{"compound": "free-standing 2H-MoSe₂ monolayer with Ag at the Mo site", "method": "r2SCAN+rVV10 + spin-orbit coupling", "remark": "such values missed their lab check", "(-1/-2) double acceptor level above the valence band [eV]": 1.89, "(-1/-2) double acceptor level below the conduction band [eV]": -0.43, "ε(-1/-2) vs. vacuum [eV]": -3.59}
{"compound": "H₃O⁺-mediated Al–Sb bond hydrolysis in AlCl₂(H₂O)–SbH₂ (AlSb cluster model) in aqueous solution", "system": "reactants plus 3 explicit H2O, etchant conc. 1 M, hydrolysis route", "method": "LC-ωPBE-D3(BJ)/SMD//B3LYP-D4", "remark": "this method missed its lab check; includes the metal's uptake of water; the metal may hold too few waters", "ΔGRC relative to isolated reactants (T = 25 °C) [kJ/mol]": 23.5, "Gibbs energy of the transition state relative to the separated reactants (Al-Sb breaking and H transfer, 25 °C) [kJ/mol]": 36.3, "Gibbs free energy of the product complex relative to the separated reactants at 25 °C [kJ/mol]": -85.2}
{"compound": "Ru", "space_group": "P6₃/mmc", "system": "random substitution of ruthenium by tin, 3.1 defects per 100 lattice sites, static lattice, directionally averaged", "method": "r2SCAN + Kubo-Greenwood on PBEsol geometries", "ρ0 [μΩ·cm]": 24.4, "ρ_res/c (c = defect concentration) [μΩ cm per % of sites]": 7.8}
{"compound": "bare (111)-oriented iridium surface", "system": "O atom (in C4H10AlO; bonded to C and Al, and to Ir of the surface) of the adsorbed product of the step AlMe2(OiPr) → AlMe(OiPr)* + Me*, 0.98 nm⁻² coverage", "method": "PBEsol ΔSCF on r2SCAN+rVV10 geometries", "remark": "not checked against measurements; the product may have lower forms", "core-level O 1s binding-energy shift (relative to O bonded to C and Al in gaseous AlMe2(OiPr), after adding the adsorbate-free surface's work function) [eV]": -0.16}
{"compound": "amorphous indium-zinc oxide (1:3 In:Zn)", "system": "Zn atom (neighbours O at 1.95, 1.95, 2.01 and 2.04 Å; nearest metal Zn at 2.78 Å; 2.17 Å from the defect) at interstitial H (charge +1; as a hydroxyl; nearest metals Zn at 2.2 Å, Zn at 2.3 Å, Zn at 2.5 Å, Zn at 2.7 Å and Zn at 2.7 Å)", "method": "DFT-r2SCAN", "remark": "not checked against measurements; a learned potential made the glass; without the cell's charged background, about 0.2 eV higher per unit of positive charge; with the core hole its sign may differ", "Zn 1s binding energy shift in the initial-state approximation, relative to the Zn mean in the pristine film [eV]": -0.02, "initial-state Zn 1s core-level binding energy shift relative to the same atom in the defect-free structure [eV]": 0.36}
{"compound": "α-SiO₂(0001) (quartz) with 9.7 geminal Si–OH groups per nm²", "system": "N atom (in C4H12N, which has no bond to the surface; bonded to 2 H and 2 C; donating 2 H bonds to O) of reacted HNEt2 (turned into C4H12N (with H from the slab, with no bond to the surface)), 0.70 nm⁻² coverage", "method": "PBEsol ΔSCF on r2SCAN+rVV10 geometries", "remark": "its lab check passed, but had no case like this; other products may be lower", "N 1s core ionization energy (relative to the vacuum level of the surface with no adsorbate, calibrated using one experimental peak) [eV]": 406.70}
{"compound": "the gas-phase dissociative ionization e⁻ + FeCpEt(CO)2 → FeCpEt(CO)⁺ + CO + 2 e⁻", "method": "PBE0-D3(BJ)//ωB97X-D3(BJ)", "remark": "not checked against measurements", "thermodynamic energy threshold E_thr at 0 K [eV]": 8.04}
{"compound": "bare 2×2 adatom–rest-atom reconstructed (111) face of Si", "system": "surface Si atom (bonded to 3 Si, and to Hf of the adsorbate; 1.0 Å below the adsorbate-free surface's top heavy atom) beside intact adsorbed HfCl4, 0.65 nm⁻² coverage", "method": "r2SCAN ΔSCF on r2SCAN+rVV10 geometries", "remark": "its lab check passed, but had no case like this; the real surface's full reconstruction is left out; partly dissociated, with a bond stretched by over 18%; at best metastable, as a reacted form is lower", "Si 2p3/2 core ionization energy (relative to the vacuum level of the surface with no adsorbate, calibrated using one experimental peak) [eV]": 103.78, "XPS chemical shift of Si 2p3/2 from the substrate component [eV]": -0.29, "initial-state part of BE(Si 2p3/2) − BE(substrate Si 2p3/2) [eV]": -0.38, "final-state contribution to the Si 2p3/2 core-level shift relative to the substrate peak [eV]": 0.09}
{"compound": "rutile TiO₂", "space_group": "P4₂/mnm", "system": "complex formed by Al replacing Ti and F replacing O (AlTi–FO), charge -1, spin 1/2, about C1 symmetry, nucleus: Al with 5 O at 1.87 to 1.95 Å and 1 F at 1.91 Å, part of the defect, 3.48 Å from the atom with the most spin", "method": "DFT-HSE06", "remark": "the isotropic part lacks core polarization", "aluminum-27 A-tensor principal value closest to zero [MHz]": -0.23, "aluminum-27 A-tensor principal value ranked second by magnitude [MHz]": -0.28, "aluminum-27 A-tensor principal value with the largest magnitude [MHz]": 0.82}
{"compound": "[Pt(C₂H₃N₃)(OH)₄(H₂O)] in aqueous solution", "system": "octahedral, singlet, ligand bound by 1 ring N, protonated at ring N; ligand, in any protonation state: 1,2,4-triazole", "method": "ωB97M-V/SMD//B3LYP-D4 with no outer waters", "Wiberg bond order between platinum and the coordinated ring nitrogen": 0.38, "lowest Wiberg index between platinum and a hydroxo ligand": 0.46, "Pt–OH Wiberg bond order (highest value)": 0.60, "Wiberg bond index (WBI) of the Pt–water bond": 0.27}
{"compound": "bare TiN(100) surface", "system": "C atom (bonded to H and 2 C; one of 3 alike) of intact adsorbed (benzene)(1,3-cyclohexadiene)ruthenium, 0.86 nm⁻² coverage", "method": "r2SCAN ΔSCF on r2SCAN+rVV10 geometries", "remark": "not checked against measurements; partly dissociated, with a bond stretched by over 18%", "core-level C 1s binding-energy shift (relative to C bonded to H, 2 C and Ru in gaseous Ru(C6H6)(chd), a mean over 6 such atoms, after adding the adsorbate-free surface's work function) [eV]": -3.32, "initial-state part of the C 1s shift (relative to C bonded to H, 2 C and Ru in gaseous Ru(C6H6)(chd), a mean over 6 such atoms, after adding the adsorbate-free surface's work function) [eV]": -0.63, "final-state (screening) part of the C 1s shift (relative to C bonded to H, 2 C and Ru in gaseous Ru(C6H6)(chd), a mean over 6 such atoms, after adding the adsorbate-free surface's work function) [eV]": -2.69}
{"compound": "3C-SiC", "system": "Mg interstitial (Mgᵢ), charge state +2", "method": "r2SCAN + T-matrix", "remark": "not checked against measurements; the defect's scattering is probably a little low; a charged defect's resonance can depend on the cell's size", "lowest phonon resonance frequency (sharp or broad resonance) in the scattering phase shifts [THz]": 12}
{"compound": "m-HfO₂", "system": "complex formed by Ba replacing Hf and a vacant O site (BaHf–VO), charge-state-specific ground-state geometry", "method": "DFT-r2SCAN", "remark": "the supercell may bias an open shell's anisotropy; not checked against measurements", "lowest principal value of the defect elastic dipole, q = -1, Fermi energy at the valence-band maximum (expansion positive) [eV]": 7.2, "second-largest principal value of the elastic dipole tensor Pij at q = -1 with the Fermi level at the valence band edge (positive sign for expansion) [eV]": 17.2, "largest principal value of the elastic dipole tensor in charge state -1 with the Fermi level at the VBM (positive for lattice expansion) [eV]": 23.7}
{"compound": "theta-Al₂O₃", "system": "vacant Al site (VAl), 4-fold O-coordinated Al site, mean distance 1.77 Å, total magnetic moment 1 μB for q = -2 and 0 μB for q = -3", "method": "HISS", "remark": "an unsure charge correction; from an extrapolated curve; such barriers missed their lab check, and real ones can be far lower", "ΔEb for hole capture, q = -3 (classical, from potential energy curves along the configuration coordinate) [eV]": 0.39}
{"compound": "MFM capacitor at 0 V (ferroelectric: tetragonal P4mm BaTiO₃ (001), both electrodes: Cr (001))", "system": "16 cation planes thick, ending in TiO2 below and BaO above, bcc Cr strained to fit the film, abrupt single-domain model, polarized away from the top interface", "method": "RPBE on r2SCAN+rVV10 geometries", "remark": "not checked against measurements; carriers spilled into the film in r2SCAN+rVV10, so barriers and fields reflect a pinned band edge, not the interface", "out-of-plane E-field in the film (negative if depolarizing) [MV/cm]": 1.4}
{"compound": "β-Si₃N₄ (0001) facet functionalized with NH₂ at 6.0/nm² and NH at 6.0/nm²", "system": "Hf atom (in a molecule with no bond to the surface; bonded to 4 O) of intact adsorbed Hf(OtBu)4, 0.67 nm⁻² coverage", "method": "r2SCAN on r2SCAN+rVV10 geometries", "net Bader charge of the hafnium atom in the ground state [e]": 2.53, "QTAIM charge of Hf in the presence of the core hole, including the hole's charge [e]": 2.67, "screening electrons gained by the adsorbate with the core hole (Bader count, which overstates charge transfer)": 0.05}
{"compound": "hydroxylated (010) face of beta-Ga₂O₃ bearing 5.8 terminal and 5.8 bridging OH groups per square nanometer", "system": "C atom (in C5H7O2; bonded to O and 2 C; one of 2 alike) of reacted acetylacetone (enol) (split into C5H7O2 (on Ga) and H (on O)), 0.73 nm⁻² coverage", "method": "r2SCAN ΔSCF on r2SCAN+rVV10 geometries", "remark": "its lab check passed, but had no case like this; other products may be lower", "C 1s core ionization energy (relative to the vacuum level of the surface with no adsorbate, calibrated using one experimental peak) [eV]": 292.10}
{"compound": "MFM capacitor at V = 0 (film: Pca21 Hf₀.₅Zr₀.₅O₂ (001), both electrodes: Mo (110))", "system": "8 cation planes thick, ordered alloy, bcc Mo strained to fit the film, abrupt single-domain model, polarization counted from cubic fluorite, with Nb in place of the metal of the electrode's first plane at its top interface, polarized away from the top interface, at the interface that the polarization points toward", "method": "r2SCAN+rVV10", "remark": "not checked against measurements", "areal density of contacts between hafnium in the film and molybdenum in the electrode [per nm²]": 13.9, "shortest contact distance between film Hf and electrode Mo atoms [Å]": 2.79, "⟨d⟩ of Hf(film)–Mo(electrode) contacts [Å]": 3.24}
{"compound": "reaction Al(iPr-amd)I* → AlI* + iPr-amd* on Al/Cu-terminated η2-CuAl(001) (axes b < c < a)", "system": "iPr-amd: N,N'-diisopropylacetamidinate", "method": "rev-vdW-DF2", "remark": "this method puts whole depositions too far uphill", "reaction energy relative to isolated adsorbed species, without coadsorbate interactions [eV]": 0.21}
{"compound": "Si–O bond-breaking reaction between H2O and the organosilicate low-k model compound Si(CH₃)₃-OH in the aqueous phase", "system": "direct mechanism in pure water, no adduct, 3 extra explicit H2O", "method": "DLPNO-CCSD(T)/CBS//B3LYP-D4 plus ωB97M-V/SMD solvation", "remark": "this method missed its lab check", "ΔGRC relative to isolated reactants (T = 25 °C) [kJ/mol]": 18.8, "Gibbs energy at 25 °C of the activated complex (forming Si···O, breaking Si···O, transfer of 4 H) minus that of the isolated reactants [kJ/mol]": 170.8, "Gibbs free energy of the product complex relative to the separated reactants at 25 °C [kJ/mol]": 17.3}
{"compound": "trigonal YOF", "system": "Li replacing Y (LiY)", "method": "DD-RSH-CAM", "remark": "this charge state isn't settled", "dNN(Li–F) at q = +4 [Å]": 1.93, "magnitude of the Li displacement from its lattice site for defect charge +4 [Å]": 1.19, "dNN(Li–F) at q = +3 [Å]": 1.93, "magnitude of the Li displacement from its lattice site for defect charge +3 [Å]": 1.18, "dNN(Li–F) at q = +2 [Å]": 2.01, "magnitude of the Li displacement from its lattice site for defect charge +2 [Å]": 0.96}
{"compound": "bare Al(111)", "system": "band of the skeletal bend at C bonded to Mo and O (mixed with the skeletal bend at Mo bonded to three Al and five C; the highest in wavenumber of 4 such; 3 modes per cell) at the reacting site after the step Mo(CO)6 → Mo(CO)5* + CO*, 1.1 nm² cell", "method": "r2SCAN+rVV10", "remark": "such values missed their lab check in r2SCAN+rVV10; the product may have lower forms", "intensity-weighted band centre (harmonic) [1/cm]": 602}
{"compound": "Mo₃Si", "space_group": "Pm-3n", "system": "Ru impurity, chemical potentials bounded by the elemental phases or spontaneous vacancy formation, competing compounds not considered", "method": "RPBE on r2SCAN geometries", "remark": "not checked against measurements", "equilibrium interstitial diffusion activation energy Q in the Mo-rich limit, measured from its lowest-energy site [eV]": 6.56, "equilibrium interstitial diffusion activation energy Q in the Si-rich limit, measured from its lowest-energy site [eV]": 6.91}
{"compound": "amorphous In-Ga-Zn oxide (In:Ga:Zn = 5:1:3)", "system": "metal with a share of the trapped electrons at an O vacancy holding one H (charge -1; with two electrons trapped on metals)", "method": "LAK ΔSCF on r2SCAN geometries", "remark": "not checked against measurements; a learned potential made the glass; without the cell's charged background, about 0.2 eV higher per unit of positive charge; most sites may ionize in a larger cell; most sites are probably less stable than at charge +1", "ΔEB(Ga 2p) relative to the Ga average in the defect-free film (mean of 4 sites where the atom is Ga) [eV]": -0.41, "Ga 2p CLS (min. of 4 Ga sites, site BE minus average Ga BE in the defect-free film) [eV]": -0.82, "highest Ga 2p core-level shift among 4 Ga sites, relative to the mean Ga 2p binding energy of the defect-free film [eV]": -0.15, "ΔEB(In 3d) relative to the In average in the defect-free film (mean of 30 sites where the atom is In) [eV]": -0.36, "In 3d CLS (min. of 30 In sites, site BE minus average In BE in the defect-free film) [eV]": -0.70, "highest In 3d core-level shift among 30 In sites, relative to the mean In 3d binding energy of the defect-free film [eV]": 0.03}
{"compound": "Si-C bond rupture in the Si(OH)₃-CH₂F model cluster by HF₂⁻(aq), representing a pristine or plasma-processed low-k film", "system": "3 additional explicit water molecules, 1 M etchant, associative mechanism", "method": "ωB97M-V/SMD//B3LYP-D4", "remark": "this method missed its lab check; the change with temperature is unreliable; B3LYP-D4 and ωB97M-V disagree, so the saddle may be misplaced", "Gibbs free energy barrier at 80 °C (largest rise from the reactants or any preceding minimum) [kJ/mol]": 137.6, "log10(k_Eyring/s⁻¹) per bond at 80 °C with 1 mol/L etchant": -7.5}
{"compound": "SiO2 on Si3N4", "system": "Si atom (bonded to 1 O at 1.65 Å and 3 N at 1.72 to 1.76 Å; 3.0 Å from the defect's centre; 1.8 Å into the amorphous Si3N4 from the interface) at an N dangling bond (backed by two Si) with Se in place of the N (charge 0; 4.2 Å into the amorphous Si3N4 from the interface) in a stack", "method": "r2SCAN ΔSCF on HSE06 geometries", "remark": "atoms' shifts narrowly missed their lab check; one small model of the interface; the frozen core made Si's shifts 12% too large in test molecules", "Si 2p binding energy shift relative to the average inside the defect-free amorphous Si₃N₄ [eV]": 0.38}
{"compound": "gas-phase protolysis SiH(CH3)3 + CH3C(O)OH → SiH(CH3)2(OC(CH3)(O)) + CH4", "method": "transition-state theory with Eckart tunneling on PW6B95-D3(BJ)//ωB97X-D3(BJ)", "remark": "the same calculation in ωB97M-V missed its lab check on rates", "log₁₀[k∞(100 °C)/(cm³ molec⁻¹ s⁻¹)]": -36.3, "log₁₀[k∞(200 °C)/(cm³ molec⁻¹ s⁻¹)]": -31.9, "log₁₀[k∞(300 °C)/(cm³ molec⁻¹ s⁻¹)]": -29.0, "log₁₀[k∞(400 °C)/(cm³ molec⁻¹ s⁻¹)]": -26.9}
{"compound": "Si0.5Ge0.5(100), with OH on each dimer's Si and H on its Ge, on alternate sides of the row", "system": "O atom (in CO; bonded to C) of reacted CO (inserted into a surface Ge-Si bond), coverage 0.82 per nm²", "method": "r2SCAN on r2SCAN+rVV10 geometries", "remark": "one random arrangement of the alloy; other products may be lower", "net Bader charge of the oxygen atom in the ground state [e]": -1.13}
{"compound": "the reaction Si2H6* → SiH3SiH2* + H* on Si-terminated NbSi2(10-12) precovered with 6.5 Br per nm²", "system": "1.53 nm² cell", "method": "rev-vdW-DF2", "remark": "this method missed its lab check on clean surfaces' barriers; the saddle has no imaginary mode on a rigid slab; the surface itself rearranges; DFT didn't follow the whole path; it binds differently on the clean surface", "ΔEa,app (covered − clean), with gas-phase reference states [eV]": 1.21}
{"compound": "SiO₂/Si₀.₅Ge₀.₅(001) stack with the Si₀.₅Ge₀.₅ coherently strained to silicon", "system": "O atom (bonded to 2 Si at 1.63 to 1.65 Å with an angle of 132°; 3.3 Å from the defect's centre; 1.8 Å into the amorphous SiO2 from the interface) at an O vacancy (charge 0; 0.4 Å into the Si0.5Ge0.5 from the interface) in a stack", "method": "PBEsol ΔSCF on HSE06 geometries", "remark": "atoms' shifts narrowly missed their lab check; one small model of the interface; the alloy is an ordered stand-in", "O 1s binding energy shift relative to the average inside the defect-free amorphous SiO₂ [eV]": -0.79, "initial-state O 1s CLS vs. the mean line of the defect-free a-SiO₂ interior [eV]": 0.06, "total minus initial-state O 1s BE shift, both measured from the mean line inside the amorphous SiO₂ with the defect absent [eV]": -0.85}
{"compound": "HfZrO4", "space_group": "Pc", "system": "Al on Hf's site next to Si on Hf's site, polar orthorhombic phase, Hf and Zr in alternate (001) planes, charge 0, spin 1/2, about C1 symmetry, nucleus: Zr with 7 O at 2.05 to 2.32 Å, 3.44 Å from the atom with the most spin", "method": "DFT-HSE06", "remark": "a lower, rearranged state exists; the isotropic part is numerically unsure by about 3 MHz; the isotropic part lacks core polarization", "⁹¹Zr Fermi contact term A_iso [MHz]": 3.60}
{"compound": "O vacancy near the interface of monoclinic HfO₂(001) on amorphous SiO₂", "system": "distance from interface 1 into the amorphous SiO₂: 2.0 Å", "method": "HISS", "remark": "one site in one model; a metastable level in HSE06; a nearby site is lower; a lower state of another sort isn't counted; the same calculation in HSE06 missed its lab check", "Et − EV (+1/0, m-HfO₂) [eV]": 4.87}